DFT results

With r2SCAN+rVV10, we obtain for neutral V_O in C₃₄H₁₈O₂₀Sr₅ (space group No. 2) (Wyckoff position 2i (0.27, 0.04, 0.85), O-rich limit) a ΔE_f without atomic relaxation of 5.25 eV and a ΔM_net of 0.0 μ_B. Calculations on neutral V_Ir in 6H-Ba₃CaIr₂O₉ (space group No. 15) (at the Ir-rich extreme) with DFT (r2SCAN) yield a ΔE_f without atomic relaxation of 8.21 eV and a ΔM_net of 0.7 μ_B. Calculations on neutral V_S in BaLa₂MnS₅ (space group No. 140) (4c site (0, 0, 0), under S-rich conditions) with DFT (r2SCAN) yield a ΔE_f without atomic relaxation of 4.28 eV. Calculations on a neutral Cu vacancy in BaCu2P4 (space group Fddd) (Cu-rich) with DFT (r2SCAN) yield a ΔE_f without atomic relaxation of 0.80 eV and a ΔM_net of 0.0 μ_B.